Simulation summary

Ca2PtAuN (P4/mmm) by r2SCAN+rVV10 -> electronic density of states near the Fermi level (within about 0.2 eV) 0.434 states/eV per atom
La2MgNPt (P4/mmm) by HSE06 -> electronic density of states near the Fermi level (within about 0.2 eV) 0.429 states/eV per atom, G_VRH 46.82 GPa, VRH Young's modulus 119.8 GPa, elastic tensor component C11 153.2 GPa, elastic tensor component C12 66.59 GPa, elastic tensor component C13 53.10 GPa
C5Ti2W3 (Amm2) by r2SCAN+D3(BJ) -> electronic density of states near the Fermi level (within about 0.2 eV) 0.641 states/eV per atom
Cu4HfMgZn2 (P4/mmm) by HISS -> electronic density of states near the Fermi level (within about 0.2 eV) 0.246 states/eV per atom
BaRhZn2 (R-3m) by HSE06 -> electronic density of states near the Fermi level (within about 0.2 eV) 0.368 states/eV per atom
CTi2 (P-3m1) by r2SCAN+SOC -> electronic density of states near the Fermi level (within about 0.2 eV) 0.709 states/eV per atom
MgAuAs (P63mc) by AM05 -> electronic density of states near the Fermi level (within about 0.2 eV) 0.198 states/eV per atom
2H-NbS2, +3% uniaxial deformation along [11-20] by HISS -> electronic density of states near the Fermi level (within about 0.2 eV) 0.744 states/eV per atom
D022 Al3Ti by PBEsol -> electronic density of states near the Fermi level (within about 0.2 eV) 0.434 states/eV per atom, average electron speed at the Fermi level 4.638 10⁵ m/s, G_VRH 92.12 GPa, VRH Young's modulus 216.7 GPa, elastic tensor component C11 201.8 GPa, elastic tensor component C12 90.04 GPa; vs measured: shear modulus 93 GPa (tI8, polycrystal, average of single-crystal constants), Young's modulus 216 GPa (DO_22, 298 K), C11 217.7 GPa (tetragonal, single crystal), C12 57.7 GPa (tetragonal, single crystal)
Hf2MoPd (P4/mmm) by PBEsol -> electronic density of states near the Fermi level (within about 0.2 eV) 0.650 states/eV per atom, average electron speed at the Fermi level 4.107 10⁵ m/s
NbSe (P63/mmc), at the lattice parameters of NbS by rMS-RPBEl -> electronic density of states near the Fermi level (within about 0.2 eV) 0.596 states/eV per atom, average electron speed at the Fermi level 5.691 10⁵ m/s
BaIn2Lu (P4/mmm) by OFR2 -> electronic density of states near the Fermi level (within about 0.2 eV) 0.700 states/eV per atom, average electron speed at the Fermi level 4.713 10⁵ m/s